Relaxed structures from a DFT study of these cases:
- a Ga vacancy with added 2 H near the interface of Si3N4 on the polar faces of Al0.25Ga0.75N
- a Ga vacancy near the interface of Si3N4 on the polar faces of Al0.25Ga0.75N

They can include metastable forms and reference structures, such as a clean host or a free molecule. Learned potentials proposed many of the starting structures, and made any amorphous part.

A periodic cell (Al20Ga54H23N146Si50, charge -1), relaxed in r2SCAN:
293
Lattice="11.4786 0 0 -0.4415 11.4701 0 -0.3003 -0.2072 23.7841" pbc="T T T"
H 7.266 10.324 0.008
N 10.199 1.199 0.466
N 0.044 6.629 0.532
N 9.175 4.407 0.674
N 6.992 1.978 0.768
N 3.834 2.713 0.833
N 0.752 3.52 0.833
N 6.092 5.023 0.766
N 2.128 8.896 0.829
N 10.564 9.68 0.806
N 4.306 11.079 0.773
N 1.638 0.414 0.928
N 3.106 5.801 0.923
N 8.304 7.368 0.907
N 5.244 8.039 0.897
N 7.469 10.423 0.992
Ga 8.739 2.497 1.249
Ga 10.141 7.857 1.328
Al 9.251 10.965 1.309
Ga 6.541 0.278 1.428
Ga 3.359 0.891 1.438
Al 0.408 1.675 1.351
Ga 5.693 3.184 1.403
Ga 10.952 4.869 1.4
Ga 7.838 5.571 1.447
Al 4.764 6.267 1.448
Ga 1.797 7.045 1.368
Al 0.841 10.186 1.406
Ga 2.582 4.098 1.457
Ga 6.988 8.632 1.534
Ga 3.905 9.328 1.49
N 8.792 2.512 3.247
N 9.229 10.935 3.217
N 0.361 1.752 3.259
N 10.966 4.839 3.303
N 10.105 7.837 3.276
N 0.865 10.073 3.312
N 6.531 0.205 3.366
N 3.495 0.951 3.377
N 5.666 3.316 3.354
N 2.579 4.054 3.399
N 7.827 5.541 3.36
N 4.826 6.325 3.365
N 1.743 7.106 3.354
N 6.948 8.611 3.434
N 3.903 9.318 3.41
Ga 1.685 0.444 3.917
Ga 10.1 1.234 3.947
Ga 7.003 2.008 3.944
Al 3.044 5.826 3.93
Ga 10.544 9.644 3.933
Ga 3.906 2.75 3.991
Ga 0.805 3.513 3.969
Ga 9.204 4.283 3.959
Al 6.091 5.053 3.976
Ga -0.03 6.605 3.989
Ga 8.333 7.341 3.974
Al 5.222 8.076 4.014
Al 2.142 8.849 3.985
Ga 7.462 10.43 3.977
Ga 4.35 11.14 4.037
N 3.005 5.837 5.848
N 1.698 0.461 5.88
N 10.102 1.224 5.883
N 6.993 1.951 5.907
N 3.899 2.745 5.929
N 0.779 3.536 5.917
N 9.256 4.298 5.901
N 6.108 5.037 5.856
N -0.014 6.544 5.917
N 8.327 7.357 5.889
N 5.194 8.125 5.889
N 2.174 8.842 5.88
N 10.538 9.643 5.867
N 7.425 10.449 5.91
N 4.372 11.124 5.984
Al 6.56 0.201 6.546
Ga 8.774 2.491 6.529
Ga 5.676 3.255 6.54
Ga 2.57 4.045 6.525
Al 10.988 4.803 6.529
Ga 7.879 5.565 6.509
Ga 4.78 6.316 6.52
Al 1.719 7.087 6.489
Ga 6.988 8.643 6.512
Al 3.897 9.358 6.524
Ga 0.83 10.135 6.5
Ga 3.455 0.957 6.564
Ga 0.378 1.729 6.564
Ga 10.113 7.863 6.566
Ga 9.222 10.903 6.609
N 6.52 0.21 8.446
N 11.008 4.759 8.422
N 7.806 5.547 8.437
N 1.729 7.084 8.379
N 10.092 7.792 8.425
N 3.918 9.322 8.416
N 3.412 0.994 8.529
N 0.417 1.692 8.535
N 8.756 2.524 8.466
N 5.624 3.278 8.496
N 2.613 3.999 8.486
N 4.824 6.313 8.479
N 6.945 8.627 8.452
N 0.916 10.197 8.471
N 9.18 10.962 8.486
H -0.038 9.879 8.689
Ga 9.199 4.327 9.018
Al 6.106 5.029 9.046
Ga -0.069 6.616 9.008
Ga 8.36 7.381 8.993
Al 5.235 8.091 9.025
Ga 10.072 1.191 9.105
Ga 6.989 1.989 9.082
Al 3.897 2.75 9.098
Ga 0.836 3.504 9.127
Ga 3.017 5.809 9.085
Ga 2.157 8.83 9.111
Ga 7.493 10.411 9.075
Ga 4.312 11.13 9.061
Al 1.707 0.462 9.171
H 10.566 10.005 10.436
N 6.125 5.007 10.946
N 8.341 7.395 10.921
N 5.21 8.089 10.918
N 3.9 2.769 11.003
N 9.193 4.327 10.954
N 2.963 5.846 11.039
N -0.014 6.652 10.95
N 4.255 11.051 11.01
N 1.688 0.456 11.104
N 10.063 1.308 11.072
N 7.036 1.985 11.066
N 0.817 3.497 11.139
N 2.173 8.816 11.09
N 7.428 10.421 11.064
N 10.557 9.81 11.447
Ga 10.967 4.878 11.512
Ga 4.782 6.277 11.55
Ga 6.459 0.17 11.579
Al 8.784 2.595 11.569
Ga 5.671 3.236 11.618
Ga 7.862 5.635 11.568
Ga 10.095 7.907 11.571
Ga 6.987 8.606 11.554
Al 3.93 9.268 11.599
Ga 3.482 0.978 11.704
Al 0.344 1.712 11.656
Al 1.664 7.075 11.672
Ga 2.598 4.062 11.776
Ga 9.077 11.083 11.826
Ga 0.988 10.14 11.931
H 0.239 1.514 13.239
H 3.755 1.146 13.295
N 6.085 0.017 13.421
N 8.928 2.951 13.388
N 10.79 5.204 13.451
N 8.066 5.776 13.496
N 4.999 6.116 13.455
N 9.989 7.814 13.486
N 6.976 8.289 13.452
N 1.392 7.161 13.552
N 4.057 8.695 13.56
N 5.566 3.151 13.725
N 2.947 4.279 13.658
N 9.004 0.015 13.832
N 1.596 9.842 13.843
H 6.539 3.397 13.94
H -0.019 4.537 13.862
Si 9.142 4.573 13.926
H 4.26 9.631 13.949
Si 8.394 7.42 13.996
Si 5.489 7.622 14.039
Si -0.22 6.845 14.107
Si 4.55 4.661 14.206
H 0.438 2.654 14.29
Si 2.388 8.342 14.322
Si 5.575 1.351 14.433
H 9.304 10.986 14.377
Si 6.936 11.2 14.493
Si 8.816 1.74 14.576
N 0.547 3.386 15.007
Si 2.168 3.901 15.117
Si 0.895 10.609 15.125
N 7.234 1.399 15.152
N 1.517 0.811 15.386
N 10.666 10.652 15.538
N 9.198 4.328 15.598
N 3.364 2.741 15.71
N 8.462 7.865 15.71
N 4.644 0.463 15.774
N 10.081 1.843 15.777
N 5.684 7.659 15.756
N 6.577 10.184 15.792
N 4.703 4.84 15.944
N -0.386 6.798 15.867
Si 10.609 3.464 16.024
N 2.803 8.047 16.015
Si -0.112 0.815 16.137
Si 3.016 1.181 16.148
H 9.04 5.124 16.202
N 1.945 5.255 16.247
Si 7.032 8.594 16.29
Si 9.801 7.59 16.745
Si 4.534 3.349 16.837
Si 4.369 7.931 16.751
N 1.279 10.027 16.764
Si 5.258 10.868 16.779
H 6.412 2.064 16.917
Si 0.495 5.758 17.001
Si 3.439 5.398 17.052
Si -0.374 10.205 17.159
N 4.24 9.577 17.393
N 11.067 4.213 17.467
Si 2.505 9.164 17.457
N 5.692 2.369 17.58
H 6.808 6.048 17.689
N 2.589 1.355 17.796
N 10.294 8.92 17.796
N -0.153 0.322 17.866
N 9.395 6.439 17.94
N 6.851 0.125 18.033
N 4.052 6.703 17.954
N 7.08 8.771 18.006
N 3.489 4.009 18.055
H 2.027 0.621 18.199
N 0.604 6.749 18.442
H 8.748 2.14 18.492
Si 7.925 5.995 18.645
Si 7.368 10.363 18.734
Si 2.666 2.738 18.794
Si 10.057 3.889 18.905
Si 5.915 1.282 19.008
N 9.636 2.209 18.983
N 8.35 4.431 19.193
Si 10.565 6.514 19.223
N 2.105 8.848 19.194
Si 10.355 0.688 19.282
N 8.973 10.673 19.364
Si 10.106 9.298 19.499
Si 6.499 8.128 19.571
Si 4.271 6.28 19.675
N 4.975 -0.056 19.808
N 1.289 3.029 19.82
Si 1.602 7.268 19.797
N 10.924 4.98 19.93
N 3.802 2.31 19.985
N 5.422 4.907 20.016
N 2.562 5.861 20.13
N 7.496 6.864 20.099
N 4.891 7.926 20.126
N 6.395 2.482 20.229
N 9.899 7.771 20.171
N 6.635 9.757 20.172
Si 7.107 4.049 20.294
N 2.138 0.32 20.366
Si 1.715 10.065 20.438
Si 1.118 4.654 20.469
N -0.031 9.89 20.454
Si 4.89 3.375 20.612
Si 3.771 0.747 20.651
Si 4.779 9.742 20.657
Si 1.123 1.598 20.909
N 10.984 0.936 20.998
H -0.39 10.706 20.967
Si 8.694 7.374 21.322
N 0.704 7.369 21.416
H 0.162 8.233 21.375
N 3.137 9.88 21.53
Si 7.26 10.098 21.77
N 8.364 0.287 22.011
N 7.348 4.323 22.031
N 0.771 4.829 22.18
N 9.545 6.03 22.212
N 8.207 8.751 22.167
N 4.071 0.944 22.328
N 4.507 3.65 22.268
N 5.529 10.152 22.257
H 7.564 0.825 22.367
Si 9.804 1.258 22.38
N 1.668 2.3 22.391
N 10.108 3.038 22.373
H 5.476 6.139 22.392
Si -0.164 6.242 22.504
Si 8.957 4.404 22.689
Si 5.765 4.75 22.801
Si 4.049 10.831 22.812
Si 3.423 2.414 22.899
Si 0.37 3.351 22.897
H 1.905 8.67 23.592
H 10.212 9.45 23.566
H 7.945 7.312 23.681
H 4.969 7.886 23.66

A periodic cell (Al20Ga54H23N146Si50, net moment 1 μB), relaxed in r2SCAN:
293
Lattice="11.4786 0 0 -0.4415 11.4701 0 -0.3003 -0.2072 23.7841" pbc="T T T"
H 7.26 10.328 0.013
N 10.195 1.201 0.469
N 0.041 6.63 0.536
N 9.172 4.407 0.674
N 6.986 1.98 0.774
N 3.83 2.714 0.832
N 0.749 3.52 0.833
N 6.088 5.026 0.764
N 2.124 8.897 0.827
N 10.559 9.68 0.809
N 4.301 11.08 0.773
N 1.634 0.415 0.926
N 3.101 5.802 0.932
N 8.3 7.369 0.911
N 5.238 8.042 0.898
N 7.463 10.425 0.997
Ga 8.737 2.497 1.236
Al 0.405 1.676 1.346
Ga 10.138 7.857 1.323
Al 9.246 10.967 1.304
Ga 6.531 0.28 1.421
Ga 3.354 0.892 1.434
Ga 5.685 3.187 1.395
Ga 10.95 4.868 1.392
Ga 7.833 5.57 1.438
Al 4.761 6.269 1.443
Ga 1.793 7.048 1.364
Al 0.838 10.187 1.4
Ga 2.578 4.097 1.452
Ga 6.981 8.633 1.528
Ga 3.897 9.331 1.489
N 8.785 2.513 3.244
N 9.224 10.935 3.222
N 0.358 1.75 3.259
N 10.963 4.836 3.301
N 10.101 7.836 3.283
N 0.859 10.073 3.308
N 6.52 0.206 3.366
N 3.485 0.95 3.378
N 5.658 3.317 3.352
N 2.575 4.054 3.398
N 7.821 5.54 3.359
N 4.822 6.327 3.364
N 1.738 7.109 3.357
N 6.941 8.612 3.435
N 3.893 9.319 3.412
Ga 1.68 0.437 3.923
Ga 10.097 1.243 3.927
Ga 6.993 2.01 3.929
Ga 9.2 4.282 3.942
Al 3.041 5.826 3.92
Ga 10.55 9.647 3.919
Ga 3.898 2.747 3.986
Ga 0.805 3.509 3.959
Al 6.082 5.052 3.967
Ga -0.026 6.598 3.969
Ga 8.322 7.338 3.954
Al 5.21 8.078 4.007
Al 2.132 8.855 3.993
Ga 7.448 10.432 3.954
Ga 4.336 11.141 4.035
N 3 5.837 5.844
N 1.685 0.452 5.883
N 10.095 1.229 5.879
N 6.985 1.953 5.901
N 3.892 2.742 5.928
N 0.777 3.532 5.914
N 9.251 4.295 5.894
N 6.102 5.036 5.853
N -0.022 6.539 5.916
N 8.321 7.35 5.889
N 5.188 8.128 5.888
N 2.16 8.843 5.885
N 10.53 9.64 5.872
N 7.414 10.454 5.907
N 4.362 11.125 5.986
Al 6.54 0.208 6.529
Ga 8.76 2.495 6.507
Ga 5.663 3.253 6.531
Ga 2.57 4.046 6.519
Al 10.987 4.788 6.509
Ga 7.869 5.549 6.483
Ga 4.773 6.318 6.511
Al 1.725 7.095 6.483
Ga 10.112 7.847 6.452
Ga 6.972 8.643 6.491
Al 3.88 9.36 6.53
Ga 9.209 10.914 6.492
Ga 3.437 0.954 6.573
Ga 0.387 1.725 6.557
Ga 0.827 10.137 6.608
N 6.539 0.212 8.437
N 10.999 4.765 8.409
N 7.826 5.548 8.424
N 1.737 7.092 8.375
N 10.086 7.761 8.386
N 6.95 8.628 8.442
N 3.928 9.32 8.418
N 9.152 10.983 8.446
N 3.419 1.009 8.536
N 0.418 1.693 8.533
N 8.754 2.507 8.453
N 5.633 3.283 8.491
N 2.617 4.009 8.482
N 4.836 6.314 8.473
N 0.874 10.194 8.509
H 10.427 8.669 8.709
H 9.931 10.409 8.775
Ga 9.203 4.312 9.021
Al 6.108 5.029 9.044
Ga 0.002 6.555 9.009
Ga 8.288 7.348 9.002
Al 5.218 8.092 9.024
Ga 10.096 1.268 9.119
Ga 6.978 1.997 9.09
Al 3.898 2.755 9.1
Ga 0.855 3.5 9.127
Ga 3.029 5.82 9.085
Ga 2.103 8.894 9.109
Ga 7.414 10.404 9.099
Ga 4.295 11.129 9.056
Al 1.698 0.397 9.167
N 9.203 4.324 10.949
N 6.14 5.013 10.941
N -0.006 6.656 10.933
N 8.357 7.4 10.908
N 5.224 8.093 10.914
N 3.91 2.778 11.004
N 2.971 5.852 11.037
N 4.27 11.055 11.006
N 1.698 0.457 11.119
N 10.071 1.298 11.063
N 7.045 1.988 11.065
N 0.824 3.5 11.132
N 2.182 8.823 11.098
N 7.45 10.423 11.059
Ga 10.978 4.873 11.521
Ga 6.466 0.174 11.59
Al 8.788 2.592 11.581
Ga 5.677 3.242 11.631
Ga 7.871 5.632 11.575
Ga 4.791 6.281 11.554
Ga 10.11 7.896 11.568
Ga 6.99 8.609 11.563
Al 3.935 9.271 11.598
Ga 3.492 0.982 11.699
Al 0.361 1.709 11.662
Al 1.682 7.091 11.673
N 10.561 9.789 11.697
Ga 2.609 4.069 11.781
Ga 9.1 11.079 11.861
Ga 1.005 10.145 11.953
H 0.217 1.528 13.24
H 3.804 1.16 13.294
N 6.095 0.011 13.421
N 8.938 2.961 13.389
N 10.806 5.213 13.45
N 6.984 8.293 13.447
N 8.09 5.791 13.492
N 5.017 6.117 13.453
N 1.405 7.173 13.55
N 9.998 7.807 13.474
N 4.073 8.697 13.559
N 5.573 3.16 13.718
N 2.952 4.288 13.658
N 9.008 0.028 13.838
H 6.544 3.4 13.948
H -0.007 4.543 13.87
Si 9.157 4.58 13.933
H 4.278 9.634 13.946
N 1.632 9.855 13.861
Si 8.393 7.434 14.006
Si 5.495 7.626 14.044
Si -0.193 6.848 14.118
Si 4.557 4.666 14.21
H 0.442 2.658 14.294
Si 2.407 8.352 14.33
Si 5.56 1.349 14.426
H 9.312 11.001 14.382
Si 6.941 11.213 14.504
Si 8.816 1.753 14.586
N 0.55 3.397 15.003
N 7.23 1.412 15.147
Si 2.174 3.906 15.12
Si 0.908 10.614 15.133
N 1.518 0.819 15.384
N 10.675 10.65 15.539
N 9.207 4.335 15.6
N 3.371 2.744 15.705
N 8.473 7.88 15.708
N 4.645 0.462 15.772
N 10.086 1.849 15.778
N 5.696 7.663 15.757
N 6.583 10.19 15.794
N 4.709 4.843 15.943
N -0.38 6.804 15.867
Si 10.618 3.467 16.029
N 2.814 8.047 16.018
Si -0.109 0.815 16.14
Si 3.018 1.185 16.149
H 9.045 5.125 16.211
N 1.95 5.261 16.246
Si 7.038 8.603 16.297
Si 4.539 3.352 16.839
Si 9.808 7.597 16.751
Si 4.379 7.933 16.756
N 1.288 10.033 16.771
Si 5.261 10.873 16.784
H 6.415 2.067 16.918
Si 0.501 5.759 17.007
Si 3.444 5.402 17.053
Si -0.365 10.208 17.163
N 4.248 9.579 17.396
N 11.074 4.218 17.47
Si 2.513 9.167 17.463
N 5.694 2.37 17.58
H 6.812 6.051 17.687
N 2.59 1.361 17.794
N 10.3 8.923 17.799
N -0.151 0.326 17.865
N 9.398 6.442 17.938
N 6.853 0.129 18.034
N 4.061 6.705 17.956
N 7.087 8.774 18.009
N 3.492 4.011 18.053
H 2.032 0.625 18.2
N 0.607 6.753 18.443
H 8.741 2.146 18.51
Si 7.928 5.998 18.645
Si 7.371 10.367 18.738
Si 2.668 2.742 18.795
Si 10.06 3.892 18.91
Si 5.916 1.284 19.01
N 9.639 2.212 18.983
N 8.353 4.434 19.194
Si 10.567 6.517 19.225
N 2.109 8.85 19.197
Si 10.357 0.691 19.282
N 8.976 10.676 19.365
Si 10.108 9.301 19.503
Si 6.501 8.13 19.574
Si 4.275 6.282 19.679
N 4.977 -0.056 19.81
N 1.291 3.032 19.821
Si 1.605 7.271 19.8
N 10.928 4.984 19.933
N 3.805 2.312 19.983
N 5.424 4.908 20.019
N 2.564 5.862 20.131
N 7.498 6.866 20.099
N 4.894 7.928 20.128
N 6.398 2.484 20.23
N 9.899 7.774 20.173
N 6.637 9.759 20.174
Si 7.108 4.052 20.293
N 2.14 0.322 20.364
Si 1.717 10.067 20.439
Si 1.123 4.657 20.47
N -0.029 9.892 20.457
Si 4.893 3.376 20.613
Si 3.772 0.749 20.65
Si 4.78 9.743 20.659
Si 1.125 1.6 20.908
N 10.986 0.939 20.998
H -0.387 10.708 20.97
Si 8.694 7.376 21.323
N 0.705 7.371 21.418
H 0.164 8.236 21.377
N 3.137 9.881 21.532
Si 7.26 10.098 21.773
N 8.364 0.288 22.011
N 7.346 4.326 22.032
N 0.772 4.832 22.183
N 9.545 6.032 22.215
N 8.206 8.751 22.174
H 7.561 0.832 22.349
N 4.071 0.946 22.329
N 4.506 3.652 22.268
N 5.529 10.153 22.262
Si 9.804 1.26 22.374
N 1.667 2.3 22.392
N 10.107 3.039 22.374
H 5.472 6.145 22.394
Si -0.164 6.244 22.502
Si 8.956 4.407 22.686
Si 5.763 4.754 22.797
Si 4.047 10.832 22.811
Si 3.421 2.416 22.897
Si 0.369 3.352 22.895
H 1.902 8.671 23.589
H 10.204 9.448 23.569
H 7.944 7.318 23.684
H 4.963 7.892 23.662

A periodic cell (Al20Ga54H23N146Si50, net moment 1 μB), relaxed in r2SCAN:
293
Lattice="11.4786 0 0 -0.4415 11.4701 0 -0.3003 -0.2072 23.7841" pbc="T T T"
H 7.261 10.328 0.01
N 10.198 1.2 0.468
N 0.042 6.629 0.535
N 9.174 4.405 0.676
N 6.991 1.979 0.774
N 3.833 2.714 0.833
N 0.75 3.52 0.834
N 6.09 5.024 0.765
N 2.127 8.897 0.827
N 10.563 9.68 0.807
N 4.305 11.08 0.773
N 1.637 0.416 0.936
N 3.104 5.801 0.933
N 8.302 7.367 0.909
N 5.241 8.039 0.896
N 7.466 10.424 0.994
Ga 8.741 2.495 1.241
Al 0.405 1.677 1.348
Ga 10.139 7.856 1.319
Al 9.249 10.966 1.301
Ga 6.537 0.279 1.422
Ga 3.361 0.893 1.432
Ga 5.69 3.186 1.396
Ga 10.951 4.868 1.394
Ga 7.835 5.568 1.439
Al 4.764 6.267 1.443
Ga 1.795 7.046 1.36
Al 0.841 10.186 1.4
Ga 2.579 4.095 1.453
Ga 6.984 8.633 1.525
Ga 3.904 9.329 1.485
N 8.791 2.509 3.248
N 9.228 10.934 3.217
N 0.358 1.752 3.261
N 10.964 4.838 3.303
N 10.102 7.837 3.278
N 0.864 10.073 3.311
N 6.529 0.204 3.366
N 3.495 0.952 3.377
N 5.664 3.316 3.353
N 2.576 4.053 3.4
N 7.824 5.538 3.359
N 4.825 6.325 3.365
N 1.741 7.107 3.355
N 6.944 8.612 3.431
N 3.901 9.318 3.409
Ga 1.686 0.447 3.904
Ga 10.099 1.234 3.94
Ga 7.001 2.008 3.934
Ga 9.202 4.28 3.949
Al 3.044 5.824 3.919
Ga 10.545 9.648 3.911
Ga 3.905 2.75 3.984
Ga 0.805 3.512 3.962
Al 6.087 5.051 3.969
Ga -0.027 6.601 3.968
Ga 8.323 7.337 3.952
Al 5.218 8.076 4.006
Al 2.143 8.85 3.978
Ga 7.458 10.43 3.964
Ga 4.348 11.141 4.03
N 3.001 5.839 5.845
N 1.699 0.464 5.875
N 10.102 1.216 5.885
N 6.993 1.95 5.904
N 3.898 2.747 5.927
N 0.777 3.537 5.918
N 9.254 4.294 5.9
N 6.105 5.037 5.854
N -0.019 6.547 5.914
N 8.319 7.351 5.881
N 5.191 8.125 5.886
N 2.173 8.844 5.878
N 10.542 9.645 5.864
N 7.425 10.446 5.907
N 4.372 11.125 5.982
Al 6.558 0.202 6.537
Ga 8.771 2.485 6.52
Ga 5.674 3.252 6.532
Ga 2.57 4.046 6.519
Al 10.984 4.798 6.514
Ga 7.873 5.553 6.49
Ga 4.777 6.316 6.513
Al 1.724 7.092 6.479
Ga 10.107 7.865 6.46
Ga 6.978 8.644 6.498
Al 3.897 9.361 6.518
Ga 0.842 10.143 6.489
Ga 3.458 0.96 6.558
Ga 0.381 1.729 6.557
Ga 9.216 10.901 6.583
N 10.038 7.668 8.35
N 6.532 0.206 8.441
N 10.998 4.78 8.415
N 7.814 5.537 8.428
N 1.731 7.095 8.375
N 6.933 8.626 8.445
N 3.914 9.327 8.412
N 3.422 0.999 8.524
N 0.417 1.695 8.532
N 8.767 2.497 8.463
N 5.631 3.277 8.491
N 2.611 4.004 8.483
N 4.825 6.314 8.475
N 0.92 10.208 8.465
N 9.189 10.917 8.477
H -0.045 9.955 8.7
Ga 9.199 4.305 9.024
Al 6.1 5.025 9.048
Ga -0.014 6.588 9.033
Ga 8.273 7.355 9.013
Al 5.219 8.093 9.026
Ga 10.087 1.171 9.114
Ga 6.989 1.987 9.086
Al 3.901 2.754 9.098
Ga 0.842 3.505 9.132
Ga 3.025 5.809 9.088
Ga 2.162 8.843 9.121
Ga 7.477 10.406 9.087
Ga 4.316 11.133 9.064
Al 1.722 0.474 9.173
H 10.578 10.03 10.456
N 6.128 5.01 10.943
N -0.017 6.663 10.95
N 8.345 7.399 10.919
N 5.21 8.092 10.916
N 3.902 2.773 11
N 9.195 4.326 10.951
N 2.961 5.85 11.038
N 4.258 11.053 11.009
N 1.687 0.456 11.098
N 10.064 1.299 11.069
N 7.038 1.987 11.064
N 0.816 3.501 11.134
N 2.175 8.82 11.091
N 7.431 10.421 11.066
Ga 10.966 4.876 11.525
N 10.559 9.812 11.459
Ga 6.459 0.174 11.589
Al 8.785 2.591 11.573
Ga 5.672 3.236 11.627
Ga 7.861 5.631 11.579
Ga 4.782 6.278 11.556
Ga 10.093 7.911 11.6
Ga 6.982 8.61 11.567
Al 3.933 9.272 11.608
Ga 3.48 0.981 11.707
Al 0.345 1.711 11.659
Al 1.67 7.082 11.684
Ga 2.602 4.063 11.783
Ga 0.996 10.146 11.948
Ga 9.074 11.083 11.853
H 0.238 1.509 13.238
H 3.717 1.134 13.289
N 6.09 0.026 13.426
N 8.936 2.95 13.387
N 10.794 5.205 13.452
N 8.07 5.774 13.496
N 5.003 6.116 13.455
N 9.988 7.813 13.496
N 6.978 8.285 13.453
N 1.392 7.165 13.554
N 4.059 8.697 13.561
N 5.57 3.152 13.726
N 2.948 4.282 13.658
N 9.011 0.012 13.836
N 1.598 9.845 13.845
H 6.543 3.402 13.941
H -0.017 4.536 13.869
Si 9.146 4.571 13.932
Si 8.392 7.418 14.009
Si 5.489 7.622 14.046
H 4.261 9.632 13.955
Si -0.216 6.845 14.12
Si 4.551 4.663 14.212
H 0.441 2.653 14.296
Si 2.391 8.344 14.329
H 9.312 10.986 14.389
Si 5.591 1.358 14.451
Si 6.941 11.202 14.501
Si 8.825 1.743 14.583
N 0.548 3.393 15.005
Si 2.17 3.904 15.121
Si 0.897 10.612 15.13
N 7.246 1.402 15.159
N 1.519 0.814 15.386
N 10.667 10.653 15.539
N 9.201 4.327 15.601
N 3.369 2.744 15.708
N 8.461 7.863 15.716
N 4.65 0.468 15.775
N 10.089 1.845 15.778
N 5.685 7.66 15.758
N 6.579 10.183 15.794
N 4.705 4.843 15.945
N -0.386 6.797 15.872
Si 10.615 3.465 16.029
N 2.805 8.048 16.016
Si -0.107 0.815 16.144
Si 3.019 1.184 16.149
H 9.034 5.117 16.209
N 1.946 5.258 16.247
Si 7.032 8.594 16.298
Si 4.537 3.352 16.841
Si 9.801 7.589 16.752
Si 4.37 7.932 16.756
N 1.279 10.026 16.764
Si 5.26 10.869 16.785
H 6.421 2.073 16.928
Si 0.497 5.757 17.008
Si 3.439 5.4 17.055
Si -0.374 10.204 17.161
N 4.24 9.579 17.393
N 11.071 4.214 17.471
Si 2.505 9.167 17.462
N 5.694 2.373 17.584
H 6.809 6.048 17.692
N 2.59 1.358 17.795
N 10.293 8.92 17.799
N -0.151 0.321 17.868
N 9.396 6.437 17.944
N 6.85 0.126 18.035
N 4.053 6.705 17.957
N 7.08 8.771 18.01
N 3.489 4.01 18.055
H 2.031 0.622 18.199
N 0.604 6.75 18.445
H 8.743 2.142 18.506
Si 7.925 5.994 18.649
Si 7.368 10.364 18.739
Si 2.667 2.739 18.796
Si 10.059 3.889 18.91
Si 5.913 1.282 19.013
N 9.638 2.209 18.984
N 8.351 4.43 19.196
Si 10.565 6.514 19.227
N 2.105 8.849 19.196
Si 10.356 0.688 19.283
N 8.974 10.674 19.366
Si 10.106 9.298 19.503
Si 6.499 8.128 19.575
Si 4.272 6.28 19.679
N 4.975 -0.059 19.811
N 1.291 3.029 19.823
Si 1.603 7.269 19.799
N 10.926 4.98 19.934
N 3.806 2.308 19.983
N 5.423 4.907 20.019
N 2.562 5.861 20.132
N 7.496 6.864 20.102
N 4.891 7.926 20.129
N 6.396 2.481 20.233
N 9.899 7.771 20.174
N 6.636 9.757 20.175
Si 7.108 4.048 20.295
N 2.138 0.32 20.366
Si 1.715 10.065 20.44
Si 1.122 4.655 20.471
N -0.031 9.89 20.457
Si 4.891 3.375 20.613
Si 3.771 0.746 20.652
Si 4.779 9.74 20.659
Si 1.124 1.598 20.909
N 10.984 0.937 20.999
H -0.39 10.706 20.971
Si 8.693 7.375 21.324
N 0.704 7.37 21.418
H 0.162 8.234 21.378
N 3.136 9.879 21.533
Si 7.259 10.097 21.773
N 8.364 0.287 22.012
N 7.346 4.324 22.034
N 0.773 4.83 22.183
N 9.545 6.03 22.216
N 8.206 8.75 22.175
N 4.07 0.945 22.33
N 4.505 3.651 22.269
N 5.529 10.151 22.262
H 7.561 0.83 22.352
Si 9.804 1.258 22.375
N 1.666 2.298 22.394
N 10.107 3.038 22.375
H 5.472 6.143 22.394
Si -0.164 6.242 22.501
Si 8.956 4.405 22.687
Si 5.763 4.752 22.797
Si 4.049 10.831 22.811
Si 3.421 2.415 22.897
Si 0.369 3.351 22.896
H 1.904 8.671 23.59
H 10.21 9.45 23.567
H 7.944 7.313 23.682
H 4.966 7.887 23.659
